Simulation summary

Crystal & Space group & Case & Theory & Remark & Result \\
\hline
TiN(001)/m-ZrO$_{2}$(010)/TiN(001) stack with 5.5 extra O atoms per nm² & - & O atom (bonded to 1 C at 1.30 Å, 1 Ti at 2.08 Å and 1 Zr at 2.18 Å; bonded to the added C; 1.7 Å into the monoclinic ZrO2(010) from the electrode's outer plane) at interstitial C (1.3 Å outside the electrode's outer plane) in a stack & PBEsol ΔSCF on r2SCAN geometries & atoms' shifts narrowly missed their lab check; one small model of the interface & core-level O 1s binding-energy shift (relative to the same atom without the defect) 2.66 eV; initial-state part of the O 1s shift (relative to the same atom without the defect) 1.78 eV; final-state (screening) part of the O 1s shift (relative to the same atom without the defect) 0.88 eV \\
ZB gallium monoarsenide & - & silicon atom occupying an arsenic lattice site neighboring an arsenic monovacancy, q = 0, point group C1 & RPBE at r2SCAN's lattice & - & mean distance from Si to 4 Ga neighbours (for the defect's Si, 64-site cell, one k-point) 2.376 Å \\
Ge(111) surface with each topmost Ge atom bonded to one H atom & - & etch step (*Ge)GeH3 → *GeH + GeH2(g) (GeH2 leaving), 1.25 nm² surface cell & HSE06-D3(BJ)//r2SCAN+rVV10 & its k-points omit Γ, so the gap may be too wide; the saddle covers only part of the step & calculated gap of the thin slab with its surface states (at the transition state) 1.83 eV \\
clean wurtzite ZnO(10$\bar{1}$0) surface & - & ligand transfer O* + SOF2 → O-SOF* + F*, which hands F to a top Zn atom (originally bonded to 3 O), 1.34 nm² surface cell & HSE06-D3(BJ)//r2SCAN+rVV10 & not checked against measurements & activation barrier (from the adsorbed state) 0.56 eV; transition-state energy (relative to the separated reactants) -0.35 eV; reverse barrier 1.83 eV \\
zinc-blende aluminium arsenide & - & interstitial magnesium diffusion, path: the lowest for long-range travel, charge +2 & r2SCAN meta-GGA & not checked against measurements & migration barrier at a hydrostatic volume change of -1.5% 1.091 eV; migration barrier at a hydrostatic volume change of +1.5% 1.046 eV; migration barrier at -2% biaxial strain in the (001) plane in the most favourable orientation 1.092 eV; migration barrier at +2% biaxial strain in the (001) plane in the most favourable orientation 1.029 eV; migration barrier at -1% strain under uniaxial stress along [110] in the most favourable orientation 1.058 eV; migration barrier at +1% strain under uniaxial stress along [110] in the most favourable orientation 1.044 eV \\
the reaction CH3CH2CH2CH2* → CH3CH2CH2CH* + H* on Ir(100) & - & - & r2SCAN+rVV10//rev-vdW-DF2 & the same calculation in rev-vdW-DF2 missed its lab check & activation barrier from the adsorbed reactant 0.14 eV \\
hexagonal WAl$_{5}$ & P6$_{3}$22 & interstitial carbon neighboring an aluminum monovacancy, Al vacancy at Wyckoff 2b & r2SCAN meta-GGA & not checked against measurements & formation energy relative to that of C's most stable site (extreme Al-rich limit, where a native defect costs no energy) 1.42 eV; formation energy relative to that of C's most stable site (extreme W-rich limit, where a native defect costs no energy) 0.89 eV; formation energy relative to that of C's most stable site (chemical potentials midway between their two extremes) 1.16 eV \\
wurtzite gallium mononitride & P6$_{3}$mc & beryllium atom occupying a gallium lattice site neighboring interstitial hydrogen, ground-state configuration in each charge state & r2SCAN meta-GGA & not checked against measurements & lowest principal value of the elastic dipole (positive if it expands the crystal) (charge 0) -5.6 eV; middle principal value of the elastic dipole (positive if it expands the crystal) (charge 0) -5.6 eV; highest principal value of the elastic dipole (positive if it expands the crystal) (charge 0) 4.7 eV \\
amorphous InGaZnO$_{4}$ cooled from the melt at 3 K/ps & - & In atom (bonded to 6 O at 2.09 to 2.33 Å), defect-free quenched configuration #6 & r2SCAN meta-GGA & such values missed their lab check, which had only other elements; a learned potential made the glass & quadrupole coupling C_Q of ¹¹⁵In 219 MHz; field-gradient asymmetry η 0.51 \\
monoclinic zirconium(IV) oxide & P2$_{1}$/c & carbon atom occupying an oxygen lattice site, O site, CN = 3 (Zr), d$_{avg}$ = 2.09 Å, M = 1 μB (q = +5), 0 μB (q = +4), metastable at q = +5 & HSE06 hybrid DFT & it has rearranged away from the named sites; one charge is never the lowest (negative U); such energies were too low in their lab check & vertical emission energy if radiative (electron capture at charge +5) 2.11 eV \\
zinc-blende boron monophosphide & F$\bar{4}$3m & interstitial tungsten & DD-RSH-CAM & a lower state may be missing; unreliable, as a larger cell changes the relaxation energy greatly; this method missed its lab check on levels & relaxation energy (electron capture at charge +1) 0.27 eV \\
Co(0001) (clean surface) & - & Cl atom (bonded to 3 Co of the surface; one of 2 alike) of reacted AlMeCl2 (split into CH3Al (on Co) and 2 × Cl (on Co)), adsorbed at a surface density of 1.19 × 10¹⁴ per cm² & r2SCAN ΔSCF on r2SCAN+rVV10 geometries & its lab check passed, but had no case like this; other products may be lower & core-level Cl 2p3/2 binding energy (from the Fermi level, calibrated to one measured line) 198.71 eV \\